Simulation summary

A neutral Ti-on-In antisite in InN₂Ti₄Zn [No. 187] (cell size N_atoms = 32) was studied in r2SCAN, where its average outward breathing displacement of the defect's nearest neighbours equals -0.006 angstrom and its largest host-atom relaxation distance equals 0.032 angstrom. A neutral vanadium vacancy defect in ordered Hf₀.₅Ti₀.₅V₄Si₃ [No. 5] (cell size N_atoms = 32) was studied in r2SCAN, where its average outward breathing displacement of the defect's nearest neighbours equals 0.022 angstrom and its largest host-atom relaxation distance equals 0.175 angstrom. Within HSE06, a neutral Ca-on-Ba antisite in ordered Ba₀.₈Ca₀.₂F₂ [No. 87] (cell size N_atoms = 30) is found to have an average outward breathing displacement of the defect's nearest neighbours of -0.176 angstrom and a largest host-atom relaxation distance of 0.266 angstrom. Within r2SCAN, a neutral Co vacancy defect (next to 4 Ge) in Ca₂Co₄Ge₃P [No. 99] (cell size N_atoms = 40) is found to have an average outward breathing displacement of the defect's nearest neighbours of -0.223 angstrom and a largest host-atom relaxation distance of 0.302 angstrom. Within r2SCAN, a neutral Te vacancy defect in BaPdTe [No. 194] (cell size N_atoms = 24) is found to have an average outward breathing displacement of the defect's nearest neighbours of 0.145 angstrom and a largest host-atom relaxation distance of 0.145 angstrom. A neutral Cu vacancy in Ti5Cu2Al3 [P-1] (30-atom cell) was studied in r2SCAN, where its average outward breathing displacement of the defect's nearest neighbours equals 0.013 angstrom and its largest host-atom relaxation distance equals 0.112 angstrom. Within PBEsol, a neutral Ti-on-V antisite (site 2 of 2) in Ti2V2CrC5 [R3m] (40-atom cell) is found to have an average outward breathing displacement of the defect's nearest neighbours of 0.028 angstrom. A neutral Sc vacancy defect in OSc₂Zr [No. 65] (cell size N_atoms = 36) was studied in r2SCAN, where its average outward breathing displacement of the defect's nearest neighbours equals 0.125 angstrom and its largest host-atom relaxation distance equals 0.268 angstrom. A neutral Si vacancy defect in FeMn₂Si [No. 139] (cell size N_atoms = 32) was studied in r2SCAN, where its average outward breathing displacement of the defect's nearest neighbours equals -0.153 angstrom and its largest host-atom relaxation distance equals 0.176 angstrom. Within PBEsol, a neutral Mn-on-Sb antisite (4-fold site) in MnSb₂Yb [No. 129] (cell size N_atoms = 32) is found to have an average outward breathing displacement of the defect's nearest neighbours of -0.406 angstrom and a largest host-atom relaxation distance of 0.506 angstrom. A neutral Y vacancy defect (site 3 of 4) in ordered Y₃Sc₀.₅Ga₀.₅N₄ [No. 10] (cell size N_atoms = 32) was studied in r2SCAN, where its average outward breathing displacement of the defect's nearest neighbours equals 0.127 angstrom and its largest host-atom relaxation distance equals 0.464 angstrom. A neutral Cd vacancy defect in Cd₂HgO₃ [No. 8] (cell size N_atoms = 30) was studied in r2SCAN, where its average outward breathing displacement of the defect's nearest neighbours equals 0.590 angstrom and its largest host-atom relaxation distance equals 1.130 angstrom. A neutral Te-on-Sb antisite in Bi₂Sb₂Te₃ [No. 166] (cell size N_atoms = 28) was studied in r2SCAN, where its average outward breathing displacement of the defect's nearest neighbours equals 0.048 angstrom and its largest host-atom relaxation distance equals 0.117 angstrom. A neutral Zn vacancy (site 3 of 3) in MgZn5O6 [P2] (24-atom cell) was studied in r2SCAN, where its average outward breathing displacement of the defect's nearest neighbours equals 0.260 angstrom and its largest host-atom relaxation distance equals 0.274 angstrom. A neutral O vacancy in Hf6O [P-31m] (28-atom cell) was studied in r2SCAN, where its average outward breathing displacement of the defect's nearest neighbours equals 0.002 angstrom and its largest host-atom relaxation distance equals 0.012 angstrom. A neutral Nb vacancy defect (site 2 of 5) in As₃Nb₅P₃Ta [No. 44] (cell size N_atoms = 48) was studied in r2SCAN, where its average outward breathing displacement of the defect's nearest neighbours equals -0.010 angstrom and its largest host-atom relaxation distance equals 0.093 angstrom. Within r2SCAN, a neutral Mg vacancy in MgScAu4Al2 [R-3m] (32-atom cell) is found to have an average outward breathing displacement of the defect's nearest neighbours of -0.222 angstrom and a largest host-atom relaxation distance of 0.535 angstrom. Within r2SCAN, a neutral Hf-on-Rh antisite in Hf3Rh2CuGaAl2 [Cm] (27-atom cell) is found to have an average outward breathing displacement of the defect's nearest neighbours of 0.071 angstrom and a largest host-atom relaxation distance of 0.157 angstrom. A neutral Te vacancy defect (site 1 of 4) in ordered W₀.₂₅Mo₀.₇₅STe [No. 8] (cell size N_atoms = 24) was studied in r2SCAN+rVV10, where its average outward breathing displacement of the defect's nearest neighbours equals -0.048 angstrom and its largest host-atom relaxation distance equals 0.113 angstrom. A neutral Ru vacancy defect in C15 PuRu₂ (cell size N_atoms = 24) was studied in PBEsol, where its average outward breathing displacement of the defect's nearest neighbours equals -0.086 angstrom and its largest host-atom relaxation distance equals 0.089 angstrom. Within PBEsol, a neutral Sb vacancy defect in GaGeSb [No. 164] (cell size N_atoms = 24) is found to have an average outward breathing displacement of the defect's nearest neighbours of -0.172 angstrom and a largest host-atom relaxation distance of 0.605 angstrom. Within r2SCAN, a neutral Mo-on-Na antisite (site 2 of 2) in MoNaO₂ [No. 2] (cell size N_atoms = 32) is found to have an average outward breathing displacement of the defect's nearest neighbours of -0.058 angstrom and a largest host-atom relaxation distance of 0.274 angstrom. A neutral C vacancy defect in CHf₄N₃ [No. 123] (cell size N_atoms = 32) was studied in r2SCAN, where its average outward breathing displacement of the defect's nearest neighbours equals 0.035 angstrom and its largest host-atom relaxation distance equals 0.051 angstrom. A neutral S vacancy defect (site 1 of 7) in ordered Cd₀.₈₇₅Hg₀.₁₂₅S₀.₈₇₅Se₀.₁₂₅ [No. 160] (cell size N_atoms = 48) was studied in HSE06, where its average outward breathing displacement of the defect's nearest neighbours equals -0.259 angstrom and its largest host-atom relaxation distance equals 0.588 angstrom.